Computed values

CCHCHC(O)CCHCHC(ads) → CCHCHCCCHCHC(ads) + O(ads) on the Pt(111) surface was studied in harmonic transition-state theory on RPBE//rev-vdW-DF2, where its 200 °C forward rate constant, log10(k/s⁻¹) equals -0.9, its 300 °C forward rate constant, log10(k/s⁻¹) equals 1.6, its 400 °C forward rate constant, log10(k/s⁻¹) equals 3.3 and its log10 of the reverse reaction rate per site in s⁻¹ at unit coverages and 300 °C equals 3.5. Within harmonic transition-state theory on r2SCAN+rVV10//rev-vdW-DF2, the reaction Ru(C2H5)Cp(CO)2* + O* → Ru(C2H5)(CO)2* + cyclo[CH(O)CHCHCHCH]* on Ru(0001) precovered with 5.0 O per nm² (supercell area of 1.59 nm²) (remark: the same calculation in rev-vdW-DF2 missed its lab check on clean surfaces' barriers; the barrier may be too high, as the path starts above the reactants' lowest state; only an estimate, as no saddle converged; may be too fast, as any rise to the separated fragments isn't counted) is found to have a base-10 logarithm of the per-site forward rate constant in s⁻¹ at 200 °C and unit coverages of -8.4, a base-10 logarithm of the per-site forward rate constant in s⁻¹ at 300 °C and unit coverages of -4.5 and a base-10 logarithm of the per-site forward rate constant in s⁻¹ at 400 °C and unit coverages of -1.7. Rh(hfac)(CO)2* → Rh(CF3C(O)CC(CF3)O)(CO)2* + H* on Rh(111) with 15.9 Zn atoms nm⁻² preadsorbed (1.57 nm² cell, hfac: hexafluoroacetylacetonate) was studied in harmonic transition-state theory on RPBE//rev-vdW-DF2 (remark: the barrier may be too high, as the path starts above the reactants' lowest state; may be too fast, as any rise to the separated fragments isn't counted; the reactant is unbound in this method, so this means little), where its 200 °C forward rate constant, log10(k/s⁻¹) equals -13.3, its 300 °C forward rate constant, log10(k/s⁻¹) equals -8.5 and its 400 °C forward rate constant, log10(k/s⁻¹) equals -5.0. the reaction MoH2(EtCp)2* → MoH(EtCp)2* + H* on Mo(110) precovered with 9.1 NH per nm² (supercell area of 1.75 nm²) was studied in harmonic transition-state theory on r2SCAN+rVV10//rev-vdW-DF2 (remark: the same calculation in rev-vdW-DF2 missed its lab check on clean surfaces' barriers; the layer rearranges into a higher form than its reference, and a lower one may exist; an adsorbate's ring lies on the surface, and has nearly left its metal; the layer has a lower arrangement that the search missed; the barrier may be far too high, as the path may not begin at the reactant's lowest pose; may be too fast, as any rise to the separated fragments isn't counted), where its 200 °C forward rate constant, log10(k/s⁻¹) equals 9.3, its 300 °C forward rate constant, log10(k/s⁻¹) equals 10.0 and its 400 °C forward rate constant, log10(k/s⁻¹) equals 10.4.